r2SCAN+U gives NpPdNiO6 (space group P-31c) a Pd–O nearest-neighbor distance of 2.01 Å, a Np–O nearest-neighbor distance of 2.07 Å and a Ni–O nearest-neighbor distance of 2.08 Å. r2SCAN meta-GGA predicts that Co2TaTi (space group P4/mmm) has a Ti–Co nearest-neighbor distance of 2.60 Å and a Ta–Co nearest-neighbor distance of 2.65 Å. r2SCAN+rVV10 gives SnGe2Se6 (space group C2/c) a Ge–Se nearest-neighbor distance of 2.35 Å and a Sn–Se nearest-neighbor distance of 2.54 Å. r2SCAN meta-GGA gives Nb4RhIr3 (space group Pmmm) a Nb–Ir nearest-neighbor distance of 2.79 Å and a Nb–Rh nearest-neighbor distance of 2.80 Å. r2SCAN meta-GGA predicts that RbLiCdO2 (space group C2/m) has a Li–O nearest-neighbor distance of 1.96 Å, a Cd–O nearest-neighbor distance of 2.17 Å and a Rb–O nearest-neighbor distance of 2.82 Å. r2SCAN meta-GGA gives AlInZn2La4 (space group R-3m) a La–Al nearest-neighbor distance of 3.24 Å, a La–Zn nearest-neighbor distance of 3.24 Å and a La–In nearest-neighbor distance of 3.35 Å. r2SCAN meta-GGA predicts that GaCuCoV (space group F-43m) has a Co–Ga nearest-neighbor distance of 2.50 Å, a V–Co nearest-neighbor distance of 2.50 Å and a V–Cu nearest-neighbor distance of 2.50 Å. r2SCAN+rVV10 predicts that NdCaTlCl6 (space group P-31c) has a Ca–Cl nearest-neighbor distance of 2.73 Å, a Nd–Cl nearest-neighbor distance of 2.74 Å and a Tl–Cl nearest-neighbor distance of 3.17 Å. r2SCAN+rVV10 predicts that ErPbCsBr6 (space group P312) has an Er–Br nearest-neighbor distance of 2.77 Å, a Pb–Br nearest-neighbor distance of 3.01 Å and a Cs–Br nearest-neighbor distance of 3.55 Å. r2SCAN meta-GGA gives La2In3Sn3 (space group Pmmm) an In–In nearest-neighbor distance of 3.33 Å, a La–Sn nearest-neighbor distance of 3.34 Å and an In–Sn nearest-neighbor distance of 3.36 Å. r2SCAN+rVV10 gives PaGa2NaI8 (space group P2/m) a Pa–I nearest-neighbor distance of 2.92 Å, a Ga–I nearest-neighbor distance of 2.95 Å and a Na–I nearest-neighbor distance of 3.17 Å. r2SCAN+rVV10 gives Sn2SF2 (space group C2/m) a Sn–F nearest-neighbor distance of 2.11 Å and a Sn–S nearest-neighbor distance of 2.60 Å.